DFT results

monoclinic Zn(H2PO2)2·H2O (No. 14)
functional: r2SCAN shifted to the HSE06 gap
direct absorption edge (α = 1 μm⁻¹): 7.01 eV
computed offset of the absorption onset above the band gap: 0.26 eV
direct absorption edge (α = 10 μm⁻¹): 7.75 eV
coefficient of direct absorption for 589 nm light: 0.00 per μm
theoretical maximum power conversion efficiency of a 0.5 μm thick solar cell from direct absorption: 0.0 %

K4La3PaS8 (R-3m)
functional: r2SCAN+rVV10
formation enthalpy: -2.07 eV atom⁻¹

cubic SnTe3O8 (No. 206)
functional: r2SCAN
occupation n_5s per Sn atom: 0.6
band center ε_5s − E_VBM of occupied Sn states: -6.87 eV
occupation n_5p per Sn atom: 0.9
band center ε_5p − E_VBM of occupied Sn states: -4.29 eV
occupation n_5s per Te atom: 1.4
band center ε_5s − E_VBM of occupied Te states: -7.83 eV

orthorhombic CsNa2Bi (No. 59)
functional: HSE06
computed energy band gap: 0.48 eV

double perovskite La2NiPtO6
functional: r2SCAN+U
C44: 70.9 GPa
C55: 57.8 GPa
C66: 80.0 GPa
C15: 7.1 GPa
C25: 4.8 GPa
C35: -8.0 GPa

Os2Ge3 (Pbcn)
functional: r2SCAN
mean Bader basin volume V_Bader of Os: 17.9 Å^3
mean Bader basin volume V_Bader of Ge: 13.7 Å^3

monoclinic Ba6Bi2PN (No. 14)
functional: r2SCAN + SOC
r2SCAN band gap with spin-orbit coupling: 0.87 eV

orthorhombic Fr2SiSb2 (No. 72)
functional: r2SCAN+rVV10
minimum silicon–antimony bond distance d_min: 2.61 angstrom
minimum francium–antimony bond distance d_min: 3.88 angstrom